Calculated properties

Q: What does PBEsol ΔSCF on r2SCAN+rVV10 geometries give for a surface Mo atom (bonded to H and 10 Mo, and to C and Pt of the adsorbate; 0.1 Å above the adsorbate-free surface's top heavy atom) beside intact adsorbed Pt(MeCp)Me3 on uncovered (110) face of molybdenum (θ = 0.89 nm⁻²) (remark: its lab check passed, but had no case like this; partly dissociated, with a bond stretched by over 18%)?
A: The BE(Mo 3d5/2) relative to the Fermi edge with single-line experimental calibration is 227.90 eV and the ΔE$_{B}$(Mo 3d5/2) relative to the substrate line is 0.01 eV.